Computed values

Q: What does r2SCAN ΔSCF on r2SCAN+rVV10 geometries give for an N atom (in C12H33HfN4; bonded to 2 C and Hf; one of 2 alike) of reacted Hf(NEtMe)4 (turned into C12H33HfN4 (with H from the slab, on Hf and O)) on HfO2(-111) (monoclinic, hydroxylated, 2.3 terminal OH + 2.3 bridging OH + 2.3 H2O per nm²) (coverage 0.76 per nm²) (remark: its lab check passed, but had no case like this; other products may be lower)?
A: The N 1s core ionization energy (relative to the vacuum level of the surface with no adsorbate, calibrated using one experimental peak) is 402.31 eV.

Task: estimate the HSE06 ΔSCF on r2SCAN+rVV10 geometries result for an N atom (in a molecule with no bond to the surface; bonded to H and 2 Si) of intact adsorbed SiMe3(NHSiMe3) on amorphous Si3N4 with 4.3 NH2 and 4.3 NH per nm² (coverage 0.86 per nm²) (remark: its lab check passed, but had no case like this; one small patch, and a learned potential made the glass; the surface is metastable, as it has a lower form).
Answer: N 1s core ionization energy (relative to the vacuum level of the surface with no adsorbate, calibrated using one experimental peak) 401.48 eV and EB(N 1s) − EB(substrate N 1s) 0.40 eV

Task: estimate the PBEsol ΔSCF on r2SCAN+rVV10 geometries result for an N atom (bonded to 2 C and Sn, and to Si of the surface) of intact adsorbed Sn(NMe2)4 on Si(100)-(2×1), with one F on each dimer atom (coverage 0.85 per nm²) (remark: its lab check passed, but had no case like this; at best metastable, as a reacted form is lower).
Answer: N 1s core ionization energy (relative to the vacuum level of the surface with no adsorbate, calibrated using one experimental peak) 405.40 eV

Q: What does HSE06 ΔSCF on r2SCAN+rVV10 geometries give for an N atom (bonded to 2 C, and to Al of the surface) of intact adsorbed pyridine on AlN(0001) with a 3:4 ratio of adsorbed F to top-layer Al (coverage 1.00 per nm²) (remark: its lab check passed, but had no case like this; the slab has an unscreened polarization field; the slab's own field lowers the top's lines by roughly 0.55 eV against the substrate's; a bond of the surface opens)?
A: The N 1s core ionization energy (relative to the vacuum level of the surface with no adsorbate, calibrated using one experimental peak) is 405.95 eV and the EB(N 1s) − EB(substrate N 1s) is 2.46 eV.

Task: estimate the r2SCAN ΔSCF on r2SCAN+rVV10 geometries result for an N atom (bonded to 2 C and Mo) of intact adsorbed Mo(NtBu)2(NMe2)2 on OH-terminated amorphous Al2O3 (7.2 OH nm⁻²) (coverage 0.45 per nm²) (remark: its lab check passed, but had no case like this; one small patch, and a learned potential made the glass; the surface is metastable, as it has a lower form; at best metastable, as a reacted form is lower; a bond of the surface opens).
Answer: N 1s core ionization energy (relative to the vacuum level of the surface with no adsorbate, calibrated using one experimental peak) 403.62 eV

Task: estimate the PBEsol ΔSCF on r2SCAN+rVV10 geometries result for an N atom (in C2H6N; bonded to 2 C, and to 2 W of the surface) of the adsorbed product of the step SiMe3(NMe2) → SiMe3* + NMe2* on W(110) slab with a p(2×1) array of O adatoms in threefold-coordinated hollows (½ monolayer) (coverage 0.88 per nm²) (remark: its lab check passed, but had no case like this; the product may have lower forms).
Answer: BE(N 1s) relative to the Fermi edge with single-line experimental calibration 398.69 eV

Q: What does LAK ΔSCF on r2SCAN geometries give for an added N atom (bonded to 3 Hf at 2.01 to 2.21 Å and 1 Ti at 2.37 Å; 2.4 Å into the amorphous HfO2 from the electrode's outer plane) at N on O's site (2.4 Å into the amorphous HfO2 from the electrode's outer plane) in a stack of amorphous HfO2 capacitor with TiN(001) electrodes (remark: atoms' shifts narrowly missed their lab check; one small model of the interface; the stack has a lower, rebuilt form; includes a wider rearrangement of the stack)?
A: The N 1s XPS peak position in binding energy (EF = 0, calibrated to one measured peak) is 396.44 eV and the ΔEB(N 1s) relative to the electrode-interior average without the defect is -0.62 eV.